{"formula": "hexagonal close-packed Al", "case": "under uniaxial strain of +1.6% in the [0001] direction, other dimensions fixed", "xc": "r2SCAN meta-GGA", "lowest optical phonon frequency at Γ (imaginary shown as negative) [cm^-1]": 153.0}
{"formula": "intermetallic TiMoRu₆", "sg": "P4/mmm", "xc": "DFT (PBEsol)", "lowest optical phonon frequency at Γ (imaginary shown as negative) [cm^-1]": 126.0}
{"formula": "intermetallic ZrTiAu", "sg": "Imma", "xc": "DFT (PBEsol)", "lowest optical phonon frequency at Γ (imaginary shown as negative) [cm^-1]": 40.38}
{"formula": "Ca3GaAsO3", "sg": "P63/mmc", "xc": "MACE-MPA-0 (machine-learned potential)", "lowest optical phonon frequency at Γ (imaginary shown as negative) [cm^-1]": -197.1}
{"formula": "ordered Ga₀.₆Al₀.₄P₀.₂As₀.₈", "sg": "R3m", "case": "[11-20] axis strained uniaxially by -1.6%", "xc": "DFT (PBEsol)", "lowest optical phonon frequency at Γ (imaginary shown as negative) [cm^-1]": 44.71}
{"formula": "Rb2AuCl", "sg": "Cmcm", "case": "-2.4% uniaxial strain along [010]", "xc": "r2SCAN meta-GGA", "lowest optical phonon frequency at Γ (imaginary shown as negative) [cm^-1]": 22.50}
{"formula": "famatinite (Cu₃SbS₄)", "xc": "PET-MAD-S 1.6 (machine-learned potential)", "lowest optical phonon frequency at Γ (imaginary shown as negative) [cm^-1]": 74.39}
{"formula": "intermetallic TaVW₂", "sg": "Imm2", "xc": "MACE-MPA-0 (machine-learned potential)", "lowest optical phonon frequency at Γ (imaginary shown as negative) [cm^-1]": 138.2}
{"formula": "magnesium cadmium zinc telluride Mg₂CdZn₃Te₆", "sg": "P3m1", "xc": "r²SCAN+D4", "lowest optical phonon frequency at Γ (imaginary shown as negative) [cm^-1]": 21.53, "mean high-frequency relative permittivity": 6.710, "directionally averaged long-wavelength refractive index": 2.591}
{"formula": "iron niobium fluoride FeNbF₆", "sg": "Fm-3m", "xc": "PET-OMat-S (machine-learned potential)", "lowest optical phonon frequency at Γ (imaginary shown as negative) [cm^-1]": 32.33}
{"formula": "ordered KTaSe₀.₅S₁.₅", "sg": "P3m1", "xc": "r2SCAN meta-GGA", "lowest optical phonon frequency at Γ (imaginary shown as negative) [cm^-1]": 39.84}
{"formula": "HgCd3Se4", "sg": "P-43m", "case": "on the lattice of HgZn3Se4", "xc": "DFT (PBEsol)", "lowest optical phonon frequency at Γ (imaginary shown as negative) [cm^-1]": -43.42}
{"formula": "Ba₂Au₄ZnGaIn₂", "sg": "C222", "case": "(001) in-plane biaxial strain of +2%", "xc": "MACE-MPA-0 (machine-learned potential)", "lowest optical phonon frequency at Γ (imaginary shown as negative) [cm^-1]": 23.10}
{"formula": "tin magnesium telluride SnMgTe₂", "sg": "P3m1", "xc": "r²SCAN+rVV10", "lowest optical phonon frequency at Γ (imaginary shown as negative) [cm^-1]": 22.09}
{"formula": "magnesium zirconium arsenide MgZr₃As", "sg": "Pm-3m", "xc": "WC", "lowest optical phonon frequency at Γ (imaginary shown as negative) [cm^-1]": -74.72}
{"formula": "Sr2Ir2AlSi", "sg": "P4mm", "case": "-1.5% biaxial strain in the (001) plane", "xc": "DFT (PBEsol)", "lowest optical phonon frequency at Γ (imaginary shown as negative) [cm^-1]": 105.3}
{"formula": "ordered MgSe₀.₅Te₀.₅", "sg": "R-3m", "case": "[1-100] axis strained uniaxially by -0.5%", "xc": "r2SCAN meta-GGA", "lowest optical phonon frequency at Γ (imaginary shown as negative) [cm^-1]": 77.65, "lattice thermal conductivity perpendicular to the c axis at 300 K [W m-1 K-1]": 2.462, "phonon thermal conductivity along the c-axis at 300 K [W m-1 K-1]": 2.829}
{"formula": "cesium magnesium silver sulfide CsMgAgS₂", "sg": "Cmme", "case": "(010) in-plane biaxial strain of +3%", "xc": "HSE06 hybrid DFT", "lowest optical phonon frequency at Γ (imaginary shown as negative) [cm^-1]": 18.50}
{"formula": "Ca2P2O7", "sg": "C2/m", "xc": "HISS", "lowest optical phonon frequency at Γ (imaginary shown as negative) [cm^-1]": 114.0}
{"formula": "sodium potassium gold phosphide NaKAuP", "sg": "Ama2", "xc": "DFT (PBEsol)", "lowest optical phonon frequency at Γ (imaginary shown as negative) [cm^-1]": 50.37}
{"formula": "bismuth telluride BiTe₃", "sg": "P4/mmm", "xc": "PET-MAD-S 1.6 (machine-learned potential)", "lowest optical phonon frequency at Γ (imaginary shown as negative) [cm^-1]": 25.52}
{"formula": "ordered MgSn₀.₅Si₀.₅N₂", "sg": "I-42m", "case": "at 8 gigapascals", "xc": "r2SCAN meta-GGA", "lowest optical phonon frequency at Γ (imaginary shown as negative) [cm^-1]": 210.2, "mean high-frequency relative permittivity": 4.818, "directionally averaged long-wavelength refractive index": 2.195, "birefringence Δn (ne − no)": -0.166}
{"formula": "Ti₄ZnC₂S", "sg": "P-6m2", "xc": "DFT (PBEsol)", "lowest optical phonon frequency at Γ (imaginary shown as negative) [cm^-1]": 102.0, "basal-plane resistivity due to electron-phonon scattering at 300 K [μΩ·cm]": 25.23, "ρc (phonon-limited, 300 K) [μΩ·cm]": 150.6, "electron-phonon coupling constant λ": 0.399, "average distance an electron travels between collisions at 300 K [nm]": 6.742}
{"formula": "ordered Sn₀.₁Ge₀.₃Si₀.₆", "sg": "I-4m2", "case": "[110] axis strained uniaxially by -1%", "xc": "DFT (PBEsol)", "lowest optical phonon frequency at Γ (imaginary shown as negative) [cm^-1]": 61.71}
{"formula": "ordered AlP₀.₄As₀.₆", "sg": "Cm", "case": "at 6 gigapascals", "xc": "r2SCAN meta-GGA", "lowest optical phonon frequency at Γ (imaginary shown as negative) [cm^-1]": 88.13}
{"formula": "Hf2AlSi2", "sg": "Immm", "xc": "PET-MAD-S 1.6 (machine-learned potential)", "lowest optical phonon frequency at Γ (imaginary shown as negative) [cm^-1]": 90.55}
{"formula": "intermetallic Ta₃Cu₂", "sg": "I4/mmm", "xc": "HISS", "lowest optical phonon frequency at Γ (imaginary shown as negative) [cm^-1]": 102.3}
{"formula": "Pt3Mg", "sg": "Pm-3m", "xc": "DFT (PBEsol)", "lowest optical phonon frequency at Γ (imaginary shown as negative) [cm^-1]": 121.7}
{"formula": "ordered MgS₀.₂₅Se₀.₇₅", "sg": "Pm-3m", "case": "[001] axis strained uniaxially by -1%", "xc": "DFT (PBEsol)", "lowest optical phonon frequency at Γ (imaginary shown as negative) [cm^-1]": 78.31, "mean high-frequency relative permittivity": 6.387, "directionally averaged long-wavelength refractive index": 2.527}
{"formula": "CaMn2As2", "sg": "P21/m", "xc": "DFT (PBEsol)", "remark": "doubtful", "lowest optical phonon frequency at Γ (imaginary shown as negative) [cm^-1]": 95.18}
{"formula": "potassium gadolinium telluride KGdTe₂", "sg": "R-3m", "case": "[0001] axis strained uniaxially by -0.8%", "xc": "PET-OMat-S (machine-learned potential)", "lowest optical phonon frequency at Γ (imaginary shown as negative) [cm^-1]": 83.14}
{"formula": "ordered Cs₁.₅Rb₀.₅PdTe₂", "sg": "C2", "xc": "r2SCAN meta-GGA", "lowest optical phonon frequency at Γ (imaginary shown as negative) [cm^-1]": 35.05}